Task: estimate the harmonic transition-state theory on rev-vdW-DF2 result for H loss from adsorbed H₂O to give OH* and H* on Ir(111) after preadsorption of 1.9 C5H5 per nm² (1.61 nm² surface supercell) (remark: this method missed its lab check on clean surfaces' barriers; the layer rearranges into a lower form than its reference; the layer has a lower arrangement that the search missed; counts from the reactant's rearranged layer; the top may be too high, as its layer is in a higher form than the reactant's).
Answer: log10 of the forward rate constant in s⁻¹ at 200 °C 5.6, log10 of the forward rate constant in s⁻¹ at 300 °C 6.7 and log10 of the forward rate constant in s⁻¹ at 400 °C 7.4

Q: What does harmonic transition-state theory on rev-vdW-DF2 give for CH₃CH₂I* → CH₃CHI* + H* on ethylbenzene-precovered Mo(110) (1.7 molecules/nm²) (1.75 nm² cell, PhEt: ethylbenzene) (remark: this method missed its lab check on clean surfaces' barriers; the barrier may be far too high, as the path may not begin at the reactant's lowest pose; the layer rearranges into a higher form than its reference, and a lower one may exist; the search may have missed a lower arrangement of the layer; the path may rise further; only an estimate, as no saddle converged; further bonds break past the saddle)?
A: The log10 of the forward rate constant in s⁻¹ at 200 °C is -4.7, the log10 of the forward rate constant in s⁻¹ at 300 °C is -1.6 and the log10 of the forward rate constant in s⁻¹ at 400 °C is 0.6.

Q: What does harmonic transition-state theory on rev-vdW-DF2 give for HCOOH* → COOH* + H*, Ru(10-15), 2.4 Me-amd nm⁻² precoverage (1.69 nm² cell, Me-amd: N,N'-dimethylacetamidinate) (remark: this method missed its lab check on clean surfaces' barriers; no saddle, as the path falls straight to the products)?
A: The log10 of the forward rate constant in s⁻¹ at 200 °C is 11.5, the log10 of the forward rate constant in s⁻¹ at 300 °C is 11.5, the log10 of the forward rate constant in s⁻¹ at 400 °C is 11.6 and the common logarithm of the rate constant of the back reaction in s⁻¹ per site, at 300 °C and unit coverages is 2.7.

Task: estimate the harmonic transition-state theory on RPBE//rev-vdW-DF2 result for cyclo[C(CH)CHCHCHCH]* → cyclo[C(C)CHCHCHCH]* + H* on Rh(100).
Answer: log10 of the forward rate constant in s⁻¹ at 200 °C 7.8, log10 of the forward rate constant in s⁻¹ at 300 °C 8.7, log10 of the forward rate constant in s⁻¹ at 400 °C 9.4 and common logarithm of the rate constant of the back reaction in s⁻¹ per site, at 300 °C and unit coverages 7.4